We ran DFT (r2SCAN) on RuNaCsF6 [P312] and found that its formation energy from the elements is -2.54 eV atom⁻¹.

When Sn2Rh2Mg [P4/mbm] is calculated with DFT (r2SCAN), the formation energy from the elements is -0.45 eV atom⁻¹.

We ran r2SCAN+rVV10 on NbRaFrS4 [P21/m] and found that its formation energy from the elements is -1.66 eV atom⁻¹.

We ran r2SCAN+rVV10 on AlNaFr2Sb2 [Ibam] and found that its formation energy from the elements is -0.60 eV atom⁻¹.